Computed values

crystal  space group  case  method  remark  result  observed
DyLaO2Cl2(103)  P4mm  -  r²SCAN+rVV10  -  surface energy γ 0.76 J m⁻²  -
BeMgTe2  I-42d  -  a fit to the RPA's screening (on r²SCAN's bands)  -  range-separation parameter μ 1.15 Å⁻¹  -
Ta3W2Sn2  I4/mmm  -  DFT (r2SCAN)  -  theoretical density 14.47 g/cc; cohesive energy E_c 6.54 eV atom⁻¹; total density of states (TDOS) at E_F 0.591 per eV per atom  -
Ag4Tl5LiS10  I-4  neutral Ag-site vacancy  r²SCAN+rVV10  -  M_tot(with vacancy) − M_tot(pristine) 0.00 μB  -
Sc2Hf7N10  P-1  -  DFT (r2SCAN)  -  net spin moment 0.00 μ_B/atom  -
CrSi2-type Al2W(21-31)  P6222  -  DFT (r2SCAN)  -  surface energy γ 1.88 J m⁻²  -
α-Na2S2  -  -  r²SCAN+rVV10  -  bulk modulus K 32 GPa  -
ScCaO2(10-17)  R-3m  -  DFT (r2SCAN)  -  work function φ 2.78 eV  -
Mn4Sn3  Pnma  -  DFT (r2SCAN)  -  theoretical density 7.00 g/cc; energy above the lowest-energy combination of other phases 9 meV per atom; cohesive energy E_c 3.29 eV atom⁻¹; total density of states (TDOS) at E_F 0.47 per eV per atom  -
GeNb2Te4  P21/c  -  r²SCAN+rVV10  -  enthalpy of formation -0.55 eV atom⁻¹  -
YLiO2  Pnma  -  DFT (r2SCAN)  -  bulk modulus K 126 GPa  -
Au2SiS3  C222  -  r²SCAN+rVV10  -  bulk modulus K 21 GPa  -
pyrochlore Ru2Bi2O7  -  -  DFT (r2SCAN)  -  net spin moment 0.00 μ_B/atom  -
SnCsCl3  Pnma  -  r²SCAN+rVV10  -  theoretical density 3.57 g/cc; energy above the lowest-energy combination of other phases 23 meV per atom; cohesive energy E_c 3.34 eV atom⁻¹  SnCsCl3 (monoclinic, P21/c): density = 3.45 g/cm³ (single crystal, directly measured density)
Ag3Ge5As4P2  I-42m  -  DFT (r2SCAN)  -  G 33 GPa; E 86 GPa  -
BaCa4Si2N6  C2/c  -  DFT (r2SCAN)  -  bulk modulus K 98 GPa  -
Ga3In3As2Se6  P2  -  r²SCAN+rVV10  -  enthalpy of formation -0.58 eV atom⁻¹  -
WO3  Pnma  -  DFT (r2SCAN)  -  high-frequency dielectric constant ε_∞ (r2SCAN) 5.19  WO3 (P21/c): electronic permittivity = 5 (300 K)
LiSrBeO(BO3)  P31c  -  DFT (r2SCAN)  -  net spin moment 0.00 μ_B/atom  -
TiGa4InSc3ZnO15  P21  -  DFT (r2SCAN)  -  net spin moment 0.00 μ_B/atom  -
Sn2Na3GeP3  Cm  -  hybrid DFT (HSE06)  -  computed VBM–CBM gap 0.92 eV  -
Al20Zn7Mo9(023)  C2/m  -  learned potential, on a structure that it relaxed and DFT didn't  -  machine-learning force field (MLFF) adsorption energy ΔE_ads of H at a geometry relaxed only with the MLFF -0.58 eV; machine-learning force field (MLFF) adsorption energy ΔE_ads of N at a geometry relaxed only with the MLFF -1.09 eV; MLIP-predicted adsorption energy difference (H minus N) at the MLIP-optimized geometry without DFT reoptimization 0.51 eV  -
YNdBI8  C2  -  DFT (r2SCAN)  4f levels left out  computed VBM–CBM gap 2.81 eV  -
NiN2O6  R-3  -  r²SCAN+U+rVV10  -  G 24 GPa; E 64 GPa  -
Ga3Fe9Ti4  Pm-3m  -  DFT (r2SCAN)  -  V/N 13.2 Å³/atom  -
Hf2La2O7 pyrochlore  -  -  DD-r²SCANH with spin-orbit coupling  -  energy by which the lowest direct gap exceeds the band gap with the DD-r2SCANH functional 0.00 eV  -
Nb8GaLi7O16(0001)  P-3m1  -  DFT (r2SCAN)  may be polar  surface energy γ 1.11 J m⁻²  -
MoNa2Te4O12  C2/c  -  hybrid DFT (HSE06)  -  computed VBM–CBM gap 3.69 eV  -
TcIn14MgO24  P1  -  DFT (r2SCAN)  -  G 66 GPa; E 174 GPa  -
BeLiB5As  Cmce  -  hybrid DFT (HSE06)  -  computed VBM–CBM gap 2.99 eV  -
Rh7Ag24GdF48  P-1  -  hybrid DFT (HSE06)  -  computed VBM–CBM gap 2.78 eV  -
PtRuCl6  Fdd2  -  r²SCAN+U  -  computed VBM–CBM gap 0.82 eV  -